{"compound": "LuB2C", "space_group": "Pbam", "system": "(010) surface, 13.5 Å film", "method": "HISS", "theoretical band gap [eV]": 0.00}
{"compound": "Sc5GeS5", "system": "(100)-oriented film, about 11 Å thick, orientation given in the ordered crystal's axes, with yttrium in place of the outermost scandium", "method": "r2SCAN-L", "theoretical band gap [eV]": 0.00}
{"compound": "triclinic ordered Rb0.5K0.5Cl2", "space_group": "P-1", "method": "HSE", "theoretical band gap [eV]": 3.77}
{"compound": "monoclinic MgPb4Se5 (100)", "space_group": "C2/m", "system": "thickness t = 12.2 Å", "method": "vdW-DF-C09", "theoretical band gap [eV]": 1.04}